MnI2O6 (space group P2_1); r2SCAN; net spin moment: 0.0 Bohr magnetons per atom